1. TlCsO2 (R-3m): SevenNet-0 (machine-learned potential) lowest optical phonon at the zone centre (negative if imaginary) 49.47 cm⁻¹
2. NbLuO4 (Cmcm): r2SCAN meta-GGA lowest optical phonon at the zone centre (negative if imaginary) 87.89 cm⁻¹, mean electronic relative permittivity 3.550, long-wavelength refractive index (mean over directions) 1.884
3. NiCuAl2 (P4/mmm): PET-OMat-S (machine-learned potential) lowest optical phonon at the zone centre (negative if imaginary) 89.45 cm⁻¹
4. hcp Ir (P63/mmc): PBEsol+SOC lowest optical phonon at the zone centre (negative if imaginary) 123.9 cm⁻¹
5. ZnLiPO4 (I-4), +1% axial strain in the [100] direction: r2SCAN meta-GGA lowest optical phonon at the zone centre (negative if imaginary) 172.5 cm⁻¹, mean electronic relative permittivity 2.592, long-wavelength refractive index (mean over directions) 1.610
6. Pt2Mo-type VNi2 (Immm), +3% uniaxial strain along [001]: HSE12s lowest optical phonon at the zone centre (negative if imaginary) 183.1 cm⁻¹
7. TaSc2LiO6 (P21/c): DFT (PBEsol) lowest optical phonon at the zone centre (negative if imaginary) 37.79 cm⁻¹, mean electronic relative permittivity 4.815, long-wavelength refractive index (mean over directions) 2.194
8. AlIn4Sb3P2 (Cm), +0.5% biaxial strain parallel to (001): PET-OMAD-S (machine-learned potential) lowest optical phonon at the zone centre (negative if imaginary) 38.11 cm⁻¹
9. ScCaLiF6 (P3): PET-MAD-S 1.6 (machine-learned potential) lowest optical phonon at the zone centre (negative if imaginary) 142.3 cm⁻¹
10. Ti3Si4C7 (R3m): HSE06 hybrid DFT lowest optical phonon at the zone centre (negative if imaginary) 50.89 cm⁻¹
11. stannite Cu2ZnGeS4 (I-42m): SG4 lowest optical phonon at the zone centre (negative if imaginary) 75.84 cm⁻¹
12. HgLaNaBr6 (P312), at 1 GPa: SevenNet-0 (machine-learned potential) lowest optical phonon at the zone centre (negative if imaginary) 28.56 cm⁻¹
13. ZnRuNb (P63/mmc): HSE06 hybrid DFT lowest optical phonon at the zone centre (negative if imaginary) -203.6 cm⁻¹
14. SnCuY (P63mc), keeping the YAuSn lattice: DFT (PBEsol) lowest optical phonon at the zone centre (negative if imaginary) 85.95 cm⁻¹
15. Al2AsSbO8 (Cmmm): MACE-MPA-0 (machine-learned potential) lowest optical phonon at the zone centre (negative if imaginary) 149.8 cm⁻¹
16. Ni7Al (I4/mmm), -0.75% biaxial strain in the (100) plane: EAM (force field) lowest optical phonon at the zone centre (negative if imaginary) 159.8 cm⁻¹
17. CdI2-type PdTe2: DFT (PBEsol) lowest optical phonon at the zone centre (negative if imaginary) 81.04 cm⁻¹
18. CuLuO2 (R-3m), -1% biaxial strain parallel to (10-10): MACE-MPA-0 (machine-learned potential) lowest optical phonon at the zone centre (negative if imaginary) 104.1 cm⁻¹
19. HgZn6Se3Te4 (R3m): r2SCAN meta-GGA lowest optical phonon at the zone centre (negative if imaginary) 16.64 cm⁻¹
20. Cs2Mg2PBi (P4mm): r2SCAN meta-GGA lowest optical phonon at the zone centre (negative if imaginary) 50.10 cm⁻¹, mean lattice thermal conductivity at 300 K 1.647 W/(m K), lattice thermal conductivity across the c axis at 300 K 2.194 W/(m K), lattice thermal conductivity along the c axis at 300 K 0.554 W/(m K), mean lattice thermal conductivity at 300 K with a single isotope of each element 1.657 W/(m K)
21. Cd2Zn2CaBa (P-3m1): HSE06 hybrid DFT lowest optical phonon at the zone centre (negative if imaginary) 56.16 cm⁻¹
22. AuFeI4 (I-4): r2SCAN meta-GGA (remark: not the ground state) lowest optical phonon at the zone centre (negative if imaginary) 22.67 cm⁻¹
23. NaNO2 (Imm2): PBEsol+D3 lowest optical phonon at the zone centre (negative if imaginary) 134.7 cm⁻¹
24. AlGaZr6 (P-6m2): PET-OMat-S (machine-learned potential) lowest optical phonon at the zone centre (negative if imaginary) 97.18 cm⁻¹
25. HfTe (I41md): DFT-LDA lowest optical phonon at the zone centre (negative if imaginary) 93.74 cm⁻¹
26. w-BN (P63mc): DFT (PBEsol) lowest optical phonon at the zone centre (negative if imaginary) 468.6 cm⁻¹
27. SnCa2Te3 (Immm), -1% axial strain in the [010] direction: r2SCAN meta-GGA lowest optical phonon at the zone centre (negative if imaginary) 30.78 cm⁻¹, mean electronic relative permittivity 10.92, long-wavelength refractive index (mean over directions) 3.304
28. LaNiO4 (P-1), +2% uniaxial strain along [001], other dimensions held: DFT (PBEsol) lowest optical phonon at the zone centre (negative if imaginary) 98.57 cm⁻¹
29. ZnMg3SeTe3 (Cm): DFT (PBEsol) lowest optical phonon at the zone centre (negative if imaginary) 37.54 cm⁻¹
30. AlFe4VSi2 (R-3m), -2.25% biaxial strain parallel to (10-10): HSE06 hybrid DFT lowest optical phonon at the zone centre (negative if imaginary) 231.7 cm⁻¹
31. SnTi2S5Te (P1): rVV10 lowest optical phonon at the zone centre (negative if imaginary) 48.83 cm⁻¹
32. CsGeSbI6 (P312), at 3 GPa: r2SCAN meta-GGA lowest optical phonon at the zone centre (negative if imaginary) -27.28 cm⁻¹